Computed values

zinc-blende gallium(III) antimonide; PET-MAD-S 1.6 (machine-learned potential); cell volume per atom: 29 Å³ per atom
Ta2Nb2C2TeS (Pmn21), 2 + 2 superlattice; PBE (remark: doubtful: the average over energy may be far from the value at the Fermi level itself, and can even change the other way); average DOS within approximately ±0.4 eV of the Fermi level: 0.267 states/eV per atom
GaInSTe, freestanding sheet, bilayer, one layer rotated by 180°, S at the hollow site; PBE+D3(BJ); a: 3.992 Å; average nearest-neighbor distance ⟨d$_{NN}$⟩: 2.601 Å; thickness between the outermost atoms: 13.16 Å; center-to-center interlayer distance: 8.090 Å
BiSbSTe$_{2}$, freestanding sheet, 2L, parallel, top-layer Te over bottom-layer S; r2SCAN+D3(BJ) (remark: doubtful); electron affinity: 5.7 eV
orthorhombic Ta$_{2}$AsP (Imm2, no. 44); SevenNet-0 (machine-learned potential); ΔE$_{f}$: -0.7 eV per atom
cubic Laves phase Co$_{2}$Hf; PBE (remark: doubtful); magnetic moment: 0.5 μB/atom
GeSSe, freestanding sheet, bilayer, 180° twist, Se on top of S; PBE+D3(BJ); a: 3.498 Å; average nearest-neighbor distance ⟨d$_{NN}$⟩: 2.478 Å; thickness between the outermost atoms: 9.521 Å; center-to-center interlayer distance: 6.601 Å
trigonal V$_{3}$Mn$_{3}$SnPb intermetallic (P3m1, no. 156), (2+2) SL; PET-OMat-S (machine-learned potential); ΔE$_{f}$: 0.1 eV per atom
trigonal cadmium manganese nickel sulfide Cd$_{2}$MnNiS$_{4}$ (P3m1, no. 156), (1+1) SL; r2SCAN; average DOS within approximately ±0.4 eV of the Fermi level: 0.230 states/eV per atom; spin polarization near E$_{F}$: -28.32 %; maximum spin magnetic moment on a single atom: 4.258 Bohr magnetons
orthorhombic Co$_{3}$Ni intermetallic (Imm2, no. 44); r2SCAN+rVV10 (remark: doubtful: it includes the strain energy of another functional's geometry); ΔE$_{f}$: 0.0 eV per atom
AsSbSe$_{2}$Te, freestanding sheet, 2L, parallel, top-layer Se over bottom-layer As; HSE06@PBE (remark: doubtful); ionization energy: 5.4 eV
monoclinic gallium aluminum oxide GaAlO$_{3}$ (Cm, no. 8); PBEsol; ΔE$_{f}$: -2.5 eV per atom
Cd2Pb2SSeTe2 (Pm), 1 + 1 superlattice; PBE (remark: doubtful); electron effective mass: 0.22 m_0
monoclinic titanium tungsten vanadium oxide TiWV$_{2}$O$_{8}$ (P2, no. 3), (1+1) SL; PBEsol; cell volume per atom: 10 Å³ per atom
hexagonal indium aluminum gallium oxide In$_{2}$AlGaO$_{6}$ (P-6m2, no. 187), (1+1) SL; SevenNet-l3i5+D3(BJ) (machine-learned potential); polycrystalline shear modulus in the Voigt-Reuss-Hill approximation: 77.41 GPa; polycrystalline Young's modulus (Hill): 202.8 GPa; highest phonon frequency at q = 0 for the cell used in the calculation: 691.7 cm-1; Voigt-Reuss-Hill Poisson ratio ν$_{VRH}$: 0.310; longitudinal sound speed in the polycrystalline material: 6.763 km s⁻¹; transverse sound velocity v$_{t}$ of the polycrystalline aggregate: 3.551 km s⁻¹
LaPt2AlSi (P4/nmm); MACE-MPA-0 (machine-learned potential); second-order elastic constant C$_{44}$: 42.59 GPa; highest phonon frequency at q = 0 for the cell used in the calculation: 291.1 cm-1